At the r²SCAN level, intermetallic Mo3Ru2 (R-3m) shows a formation energy from the elements of 0.3 eV/atom.
According to mBEEF, Al2Cs2Se3S (Pm) (remark: doubtful: it includes the strain energy of another functional's geometry) has a formation energy from the elements of -1.4 eV/atom.
At the HSE level, YC (yttrium carbide) (P-6m2) shows a formation energy from the elements of 0.4 eV/atom.
According to r²SCAN, Hf3Pd2Sn3 (P-62m) has a formation energy from the elements of -0.5 eV/atom.
According to HSE, Fe2NiIrGe8 (iron nickel iridium germanide) (Immm) (remark: doubtful: it includes the strain energy of another functional's geometry) has a formation energy from the elements of 0.1 eV/atom.
According to PBEsol+D3(BJ), MgHg4Zn3Te8 (P3m1) (remark: doubtful: it includes the strain energy of another functional's geometry) has a formation energy from the elements of -0.1 eV/atom.
According to LDA, intermetallic Pd3NiAu2 (P4/mmm) (spins ferromagnetic) (remark: doubtful: it includes the strain energy of another functional's geometry) has a formation energy from the elements of 0.0 eV/atom.
According to MACE-MPA-0 (machine-learned potential), V6CrGe (Pm-3) has a formation energy from the elements of -0.2 eV/atom.
At the GGA-PBEsol level, NdIrSb (neodymium iridium antimonide) (I4_1md) shows a formation energy from the elements of -0.7 eV/atom.
At the PET-MAD-S 1.6 (machine-learned potential) level, intermetallic SrMg2Au2Pb2 (R-3m) shows a formation energy from the elements of -0.5 eV/atom.
According to r²SCAN, intermetallic Ba2AuAg3Pb4 (P-4m2) has a formation energy from the elements of -0.4 eV/atom.
According to HSE, AlY4SiNO8 (P2_1/c) has a formation energy from the elements of -3.3 eV/atom.
At the PET-OMAD-S+D3(BJ) (machine-learned potential) level, Pt2ZrSSe5 (Cm) (remark: doubtful: it relaxed to a cell whose proportions differ from the given one's by over 8%) shows a formation energy from the elements of -0.7 eV/atom.
At the PET-OMat-S (machine-learned potential) level, intermetallic CoInNi4 (Pm) shows a formation energy from the elements of 0.1 eV/atom.
According to GGA-PBEsol, Al2AgCuS2Te2 (P1) (P1 order with 58% unlike pairs) has a formation energy from the elements of -0.5 eV/atom.
According to r²SCAN, RbRaF6 (rubidium radium fluoride) (P3) has a formation energy from the elements of -2.2 eV/atom.
At the GGA-PBEsol level, Sc2Ti2O7 (scandium titanium oxide) (Fd-3m) shows a formation energy from the elements of -3.3 eV/atom.
According to GGA-PBEsol, CuS (copper sulfide) (F-43m) has a formation energy from the elements of -0.2 eV/atom. Experiment gives CuS (hexagonal, P63/mmc) a formation enthalpy of -53 kJ/mol.
According to r²SCAN, intermetallic TiMoAl6 (C2/m) has a formation energy from the elements of -0.4 eV/atom.
At the r2SCAN-L level, SnCdCu2S2Se2 (P1) (P1 order with 50% unlike pairs) (remark: doubtful: it includes the strain energy of another functional's geometry) shows a formation energy from the elements of -0.4 eV/atom.
According to SevenNet-l3i5 (machine-learned potential), Pb3Cu3Se5Te (P3m1) has a formation energy from the elements of -0.2 eV/atom.
At the r²SCAN level, In2AsSb (Aem2) shows a formation energy from the elements of -0.3 eV/atom.
According to revTPSS, Rh5AgP (rhodium silver phosphide) (P4/mmm) (remark: doubtful: it includes the strain energy of another functional's geometry) has a formation energy from the elements of -0.1 eV/atom.
At the GGA-PBEsol level, TiRuO3 (titanium ruthenium oxide) (R-3m) shows a formation energy from the elements of -1.0 eV/atom.